DFT results

According to HSE12, a (010) slab of monoclinic HgCuO2 (C2/m) (7.5 Å film) has a largest spin moment on one atom of 0.718 μB.